Calculated properties

formula; symmetry; method; remark; ΔHf [eV/atom]
Co₃Pt₂Cu₇; P2/m; MACE-MPA-0 (machine-learned potential); -; 0.01
Pt3Ag2; R-3m; optB86b-vdW; doubtful: it includes the strain energy of another functional's geometry; -0.03